one Sr interstitial in carbon-doped oxide (SiCOH) with a methyl-to-Si ratio of 1/3, averaged over the lowest-energy site in each cell | DD-PBE0 on r2SCAN geometries (remark: not checked against measurements; the glass is a bond-switching model) | transition level above valence band (+2/0) 6.45 eV
ordered Hf$_{0.5}$Zr$_{0.5}$O$_2$ in #7, Y–Al defect pair (Y$_{\mathrm{Hf}}$–Al$_{\mathrm{Hf}}$), polar orthorhombic phase, Hf and Zr in alternate (001) planes, charge -1, spin 1/2, about C1 symmetry, nucleus: Zr with 7 O at 2.02 to 2.33 Å, 2.33 Å from the atom with the most spin | HSE06 (remark: this charge is never the stable one; the isotropic part is numerically unsure by about 3 MHz; the isotropic part lacks core polarization) | principal ⁹¹Zr hyperfine value (smallest in size) 4.79 MHz | principal ⁹¹Zr hyperfine value (middle in size) 5.40 MHz | principal ⁹¹Zr hyperfine value (largest in size) 5.90 MHz
monoclinic ZrO$_2$, N–Cl defect pair (N$_{\mathrm{O}}$–Cl$_{\mathrm{O}}$), charge +1, spin 1/2, on the O site with 3 Zr at a mean 2.09 Å and the O site with 3 Zr at a mean 2.09 Å, about C1 symmetry, nucleus: Cl with 3 Zr at 2.42 to 2.63 Å and 3 O at 2.65 to 2.71 Å, part of the defect, 2.8 Å from the atom with the most spin | HSE06 (remark: this charge is never the stable one; the isotropic part lacks core polarization; in a test radical the isotropic part was over 25% off the all-electron value) | isotropic ³⁵Cl hyperfine coupling a -0.19 MHz | axial ³⁵Cl hyperfine coupling b (A∥ = a + 2b) 0.62 MHz
bare W(110), reaction TiCl2* → TiCl* + Cl* (further dissociation; following TiCl4 → TiCl3* + Cl* and then TiCl3* → TiCl2* + Cl*; the grafted Ti is bonded to four W of the surface), 1.13 nm² cell | r2SCAN+rVV10 (remark: not checked against measurements) | reaction energy 0.63 eV | reaction energy (to the product, at the best site found) 0.47 eV
H-covered Ru(0001) (θ = 1 ML, fcc sites), C atom (in a molecule with no bond to the surface; bonded to N and 2 C; C-N 1.38 Å, C-C 1.40 to 1.41 Å) of intact adsorbed benzotriazole, adsorbed at an areal density of 0.99/nm² | r2SCAN on r2SCAN+rVV10 geometries | Bader charge of C (ground state) 0.45 e
monoclinic HfO2 in P21/c, N on O's site next to Y on Hf's site, charge -1, spin 1/2, on the O site with 4 Hf at a mean 2.20 Å, about C1 symmetry, nucleus: Hf with 6 O at 2.06 to 2.24 Å and 1 N at 2.22 Å, 2.22 Å from the atom with the most spin | PBEsol on HSE06 geometries (remark: this charge is never the stable one) | net spin on the atom (in its Voronoi cell) -0.006 electrons
TiSi$_2$ in #63, vacancy-mediated migration of Mo, replacing titanium, paired with a titanium vacancy, with a < c < b | PBEsol on r2SCAN geometries (remark: not checked against measurements) | solute-vacancy binding energy (positive if they attract) 0.26 eV
amorphous indium gallium oxide with an atomic In:Ga ratio of 3:1, In atom (bonded to 6 O at 2.06 to 2.35 Å), quenched structure 7, no defects | r2SCAN (remark: such values missed their lab check, which had only other elements; a learned potential made the glass) | quadrupole coupling C_Q of ¹¹⁵In 135 MHz | field-gradient asymmetry η 0.22
Si, H–Ag defect pair (H$_{\mathrm{i}}$–Ag$_{\mathrm{Si}}$), charge 0, spin 1, about C3v symmetry, nucleus: Si with 4 Si at 2.33 to 2.36 Å, 2.33 Å from the atom with the most spin, mean of 6 alike | DD-PBE0 on HSE06 geometries (remark: not fully relaxed; the isotropic part lacks core polarization) | isotropic ²⁹Si hyperfine coupling a -1.29 MHz | axial ²⁹Si hyperfine coupling b (A∥ = a + 2b) -1.56 MHz
amorphous gallium zinc oxide with an atomic Ga:Zn ratio of 5:1, Zn atom (bonded to 3 O; 3.92 Å from the defect) at an O vacancy holding one H (charge +1; as H on metal; the missing O was bonded to 3 Ga; nearest metals Ga at 1.7 Å, Ga at 1.8 Å, Ga at 2.6 Å, Ga at 3.3 Å and Ga at 3.4 Å) | LAK on r2SCAN geometries (remark: such values missed their lab check; a learned potential made the glass; includes a lasting rearrangement of the glass) | quadrupole coupling C_Q of ⁶⁷Zn 35.0 MHz
the gas-phase addition Nb((CH3)3CN)(N(CH3)2)3 + BH3 → NbH(BH2NC(CH3)3)(N(CH3)2)3 | ωB97M-V//ωB97X-D3(BJ) | Eckart tunneling factor at the highest transition state (100 °C) 1 | Eckart tunneling factor at the highest transition state (200 °C) 1 | Eckart tunneling factor at the highest transition state (300 °C) 1 | Eckart tunneling factor at the highest transition state (400 °C) 1
α-cristobalite SiO2(101) with 4.9 single silanols per nm², etch step (*O)SiCl3 + Cl2(g) → *OCl + SiCl4(g) (Cl2 breaking the last Si-O back bond; once the site has reacted with 2 HCl), 1.63 nm² cell | transition-state theory on HSE06-D3(BJ)//r2SCAN+rVV10 with a CCSD(T) cluster correction (remark: r2SCAN+rVV10 missed its lab check on barriers; a lower path may exist) | log10 of the rate of crossing the barrier in s⁻¹ (from the gas at 1 Torr, per free site, 25 °C) -51.5 | log10 of the rate of crossing the barrier in s⁻¹ (from the gas at 1 Torr, per free site, 250 °C) -28.6 | log10 of the rate of crossing the barrier in s⁻¹ (from the gas at 1 Torr, per free site, 600 °C) -16.3 | log10 of the rate constant of crossing the barrier in s⁻¹ (from the adsorbed state, 25 °C) -46.1 | log10 of the rate constant of crossing the barrier in s⁻¹ (from the adsorbed state, 250 °C) -21.5 | log10 of the rate constant of crossing the barrier in s⁻¹ (from the adsorbed state, 600 °C) -8.5
decomposition of chemisorbed or physisorbed RuCl₄ to surface-bound RuCl₃ and Cl on Al/Ru-terminated RuAl(110) | harmonic transition-state theory on optB88-vdW//rev-vdW-DF2 (remark: the same calculation in rev-vdW-DF2 missed its lab check on barriers; it probably has a faster way to split) | log10 of the forward rate constant in s⁻¹ (200 °C) 7.7 | log10 of the forward rate constant in s⁻¹ (300 °C) 8.6 | log10 of the forward rate constant in s⁻¹ (400 °C) 9.3 | log10 of the backward rate constant in s⁻¹ (300 °C, per site at unit coverages) 11.2 | log10 of the reaction probability per collision from the gas (300 °C) 0.0
cubic diamond (C), substitutional Gd impurity, neutral charge state with 1 unpaired electron | r2SCAN + T-matrix (remark: not checked against measurements; leaves out scattering by the defect's spin or reorientation; the force constants are rough; its structure depends on the supercell's size) | lowest resonant phonon-scattering frequency (sharp or broad, from the scattering phase shifts) 2.2 THz
IrSi in #62, vacancy-mediated migration of Ag, Ir sublattice, paired with V_Ir, lattice parameters b < a < c | optB86b-vdW on r2SCAN geometries (remark: not checked against measurements) | solute-vacancy binding energy (positive if they attract) 0.05 eV
O vacancy decorated with 2 H near the interface of Al$_2$O$_3$ on an Ga-terminated GaAs(001) substrate, 0.1 Å into the amorphous Al2O3 from interface 1, the upper cation-terminated (001) face of GaAs against Al2O3 | r2SCAN (remark: one site in one model; includes a wider rearrangement of the stack; a lower structure may be missing; not checked against measurements) | binding energy (positive if bound) relative to 2 free H atoms (charge +2 before and after) 3.85 eV | binding energy (positive if bound) relative to 2 free H atoms (Fermi level at mid-gap of GaAs) 3.85 eV | binding energy (positive if bound) relative to 2 free H atoms (Fermi level at the CBM of GaAs) 4.24 eV
WC in #187, Cl at an interstitial site, ground-state site, kick-out geometry with Cl on the C site, Cl neighbors: 6 W and 9 C, matrix C shifted off-lattice | r2SCAN | shortest Cl-W distance 2.33 Å | shortest Cl-C distance 2.84 Å | distance of Cl from the nearest ideal C site (a vacated one) 0.05 Å
gas-phase ion-pair formation e⁻ + SeCl(NEt2) → Se(NEt2)⁺ + Cl⁻ + e⁻ | ωB97M-V//ωB97X-D3(BJ) (remark: not checked against measurements) | thermochemical threshold energy at 0 K 6.48 eV
YAG (Y3Al5O12) in Ia-3d, Cr on Al's site, on the 16a site with 6 O neighbours at a mean 1.92 Å | r2SCAN | Bader charge of the Cr atom (defect charge +3) 2.33 e | Bader charge of the Cr atom (defect charge +2) 2.26 e | Bader charge of the Cr atom (defect charge +1) 2.14 e | Bader charge of the Cr atom (defect charge 0) 1.88 e | Bader charge of the Cr atom (defect charge -1) 1.53 e
H$_2$* + Cl* → HCl* + H* on an Al-terminated NiAl(100) slab | optB88-vdW//rev-vdW-DF2 (remark: the same calculation in rev-vdW-DF2 missed its lab check; only an estimate, as no saddle converged; a reactant or product has no intact minimum) | activation barrier from the separately adsorbed reactants 1.57 eV
amorphous InGaZnO4 with 6.9 OH per nm², reaction O-H* + ZrCp(NMe2)3 → O-Zr(C5H5)(NMe2)2* + HNMe2 (first ligand exchange), 1.16 nm² cell | r2SCAN+rVV10 (remark: not checked against measurements; one patch of a glass that a learned potential made) | adsorption energy before reaction (negative if bound) -2.64 eV | reaction energy (from the separated reactants to the separated products) -1.61 eV | reaction energy (from the separated reactants to the separated products, at the best site found) -2.65 eV | reaction energy (from the separated reactants to the adsorbed products, before desorption) -2.16 eV | desorption energy of the gaseous product 0.55 eV
amorphous 2:1:2 indium-gallium-zinc oxide, O atom (neighbours Ga at 1.93 Å (which has 4 O), Ga at 1.95 Å (3 O), Zn at 2.01 Å (4 O), In at 2.55 Å (6 O); 3.16 Å from the defect) at interstitial H (charge -1; as H on metal; nearest metals Ga at 1.6 Å, Ga at 1.9 Å, Zn at 3.1 Å, In at 3.1 Å and Ga at 3.4 Å) | r2SCAN (remark: such values missed their lab check; a learned potential made the glass; usually not the lowest form at this charge; includes a lasting rearrangement of the glass) | quadrupole coupling C_Q of ¹⁷O 4.67 MHz | field-gradient asymmetry η 0.18
the reaction CH3C(CH)O* → CH3CCH* + O* on Co/Si-terminated CoSi2(110) | harmonic transition-state theory on RPBE//rev-vdW-DF2 | log10 of the forward rate constant in s⁻¹ (200 °C) 6.8 | log10 of the forward rate constant in s⁻¹ (300 °C) 7.9 | log10 of the forward rate constant in s⁻¹ (400 °C) 8.6 | log10 of the backward rate constant in s⁻¹ (300 °C, per site at unit coverages) -1.1
reaction of H$_3$PO$_4$ with AlF$_2$(H$_2$O)–OAl(OH)$_2$(H$_2$O) (model compound for Al$_2$O$_3$) that cleaves the Al–O linkage in aqueous solution, plus 3 explicit H2O, etchant conc. 1 M, route beginning with attachment of the incoming group to the metal | ωB97M-V/SMD//B3LYP-D4 (remark: this method missed its lab check; includes the metal's uptake of water; the metal may hold too few waters; forms with a further bridge, which can be much lower, were left out) | Gibbs energy of the reactant complex relative to the separated reactants (25 °C) -45.2 kJ/mol | Gibbs energy of the first transition state relative to the separated reactants (Al-O forms, 25 °C) -24.3 kJ/mol | Gibbs energy of the intermediate relative to the separated reactants (with the bond whole and a new group other than water on the metal, 25 °C) -57.9 kJ/mol | Gibbs energy of the second transition state relative to the separated reactants (Al-O breaks, 25 °C) -23.2 kJ/mol | Gibbs energy of the product complex relative to the separated reactants (25 °C) -51.6 kJ/mol